Crystal  Symmetry  Theory  Result
Rb3AuGe4  No. 59  r2SCAN  electrons per atom (filled shells, Ge 4p) 2.9; band centre from the valence band top (filled shells, Ge 4p) -2.01 eV
MnPt14Ga  Amm2  r2SCAN  states at Fermi level with spin-orbit coupling 0.91 per eV per atom
CaRu2Zn3  P6/mmm  r2SCAN  plasma frequency 4.31 eV; rms Fermi velocity 5.91 ×10⁵ m/s; resistivity times mean free path 16.8 ×10⁻¹⁶ Ω m²; lowest plasma frequency 2.59 eV; highest plasma frequency 6.50 eV; resistivity times mean free path along best axis 8.03 ×10⁻¹⁶ Ω m²
FeCo5Zn2B2  No. 127  r2SCAN  formation energy 0.0 eV per atom